DFT results

Within PBEsol, a (001) slab of tetragonal YSc2Mg2 intermetallic (space group I4/mmm) is found to have a surface energy of 0.99 J/m2.